Calculations on the Cd_{Al} defect in AlN (charge +1, spin 1, about C1 symmetry, nucleus: Al with 4 N at 1.88 to 1.89 Å, 3.81 Å from the atom with the most spin) with PBEsol on HSE06 geometries (remark: rough, as it's sensitive to the k-mesh; the isotropic part lacks core polarization) yield an a_iso(²⁷Al) of -6.40 MHz and a ²⁷Al dipolar hyperfine coupling b (A∥ = a_iso + 2b) of 0.83 MHz. Calculations on the Cr_{Al} defect in α-Al2O3 (charge +1, spin 1, about C1 symmetry, nucleus: Al with 6 O at 1.83 to 2.01 Å, 2.83 Å from the atom with the most spin, mean of 2 alike) with DD-PBE0 on HSE06 geometries (remark: the isotropic part lacks core polarization) yield an a_iso(²⁷Al) of 4.22 MHz and a ²⁷Al dipolar hyperfine coupling b (A∥ = a_iso + 2b) of 0.99 MHz.